First-principles data

ωB97M-V without VV10//ωB97X-D3(BJ) run on gaseous W(CO)5(py), name: pentacarbonyl(pyridine)tungsten finished: dipole moment = 8.14 D
harmonic transition-state theory on RPBE//rev-vdW-DF2 run on Nb(CH₃)₃Cl₂* → Nb(CH₂)(CH₃)₂Cl₂* + H* on I-precovered, Si-terminated NbSi₂(10-12) (5.2 I/nm²), 1.53 nm² cell (remark: may be too fast, as any rise to the separated fragments isn't counted; the reactant is unbound in this method, so this means little) finished: log10 of the forward rate coefficient in s⁻¹ at 200 °C = -7.8, log10 of the forward rate coefficient in s⁻¹ at 300 °C = -4.5, log10 of the forward rate coefficient in s⁻¹ at 400 °C = -2.2
r2SCAN with HSE06 band edges run on cubic lanthanum oxide in Ia-3, Mg-on-La substitution (Mg_La), on the 8a site with 6 O neighbours at a mean 2.45 Å (remark: such peaks were too low in GaN; this method missed its lab check on levels) finished: luminescence band maximum for radiative capture of an electron by the defect with charge 0 = 2.56 eV
r2SCAN+rVV10 run on hydroxylated rutile SnO2(110), with 4.7 terminal OH and 4.7 bridging OH per nm², reaction O-SnMe3* + H2O → O-SnMe2(OH)* + CH4 (co-reactant's ligand exchange; following O-H* + SnMe4 → O-SnMe3* + CH4; the grafted Sn is bonded to one O of the surface), 1.29 nm² cell (remark: sensitive to the slab's thickness) finished: change in the pre-reaction adsorption energy on including ZPE = 0.11 eV